First-principles data

## bare Ru(0001) slab, C atom (in C2H5; bonded to 3 H and C; one of 2 alike) of reacted GaEt3 (split into C2H5Ga (on Ru) and 2 × C2H5 (on Ru)), θ = 0.99 nm⁻²
RPBE ΔSCF on r2SCAN+rVV10 geometries results
remark: not checked against measurements; other products may be lower
binding-energy shift of the C 1s photoemission line, vacuum-referenced by adding the adsorbate-free surface's work function, relative to C attached to 3 H and one C in gas-phase GaEt3: -0.72 eV

## ZnInGaO₄ [#160], In vacancy, ordered model, q = -3, n_def = 1×10²⁰ cm⁻³, without phonon-carrier scattering
HSE06 (partly with r2SCAN force constants) + T-matrix and Boltzmann transport results
remark: the same calculation in r2SCAN missed its lab check on dopants that give free carriers; the defect's scattering is probably a little low; the real, disordered material conducts heat much less well; a lower structure may have been missed; this charge state may not be the stable one
κ_L (⊥ c, 300 K): 18.3 W/(m·K)
phonon thermal conductivity parallel to the c-axis at T = 300 K: 15.0 W/(m·K)